Computed values

La2Zn6Ga3 (P-62m) by r2SCAN => magnitude of e²qQ/h at the Ga site 8.91 MHz, highest-frequency Ga NQR line 4.75 MHz
Mg₂Pd₅Zn₅ (No. 12) by r2SCAN => real part of the dielectric function at 633 nm -12, imaginary part of the dielectric function at 633 nm 9.5
Cu₃STaTe₃ (No. 160) by r2SCAN+rVV10 => average electron effective mass 1.00 m₀
Rh₈Zn (No. 139) by r2SCAN => unscreened plasma frequency 4.81 eV, root mean square (RMS) electron velocity on the Fermi surface 3.15 ×10⁵ m/s, product of electrical resistivity ρ and carrier mean free path λ 7.52 ×10⁻¹⁶ Ω m², min. plasma freq. 4.73 eV, max. plasma freq. 4.97 eV, electrical resistivity times electron mean free path (ρ·λ) for transport along the best axis 6.91 ×10⁻¹⁶ Ω m²
Ta2Ru3 (I4/mmm) by r2SCAN => absorptive part ε2 of the interband dielectric function averaged from 800 to 2500 nm 40
NbVS2 (Pnma) by r2SCAN => B0 90 GPa
Cl₆MgTlV (No. 15) by r2SCAN with spin–orbit coupling => magnetic anisotropy energy density 0.0033 MJ/m³, magnetocrystalline energy 0.0049 meV per magnetic atom, spin magnetisation 0.10 T
MgPdY (No. 189) by r2SCAN (remark: metallic, and in good metals electrons carry most of the heat) => electronic part of the thermal conductivity at 300 K derived from the electrical resistivity via the W–F law 13 W/mK, K/μ 4.18, longitudinal sound velocity vL 4.22 km s⁻¹, transverse speed of sound 1.80 km s⁻¹, average sound speed v_avg 2.03 km s⁻¹, T_Debye 217 K, minimum phonon thermal conductivity 0.56 W/mK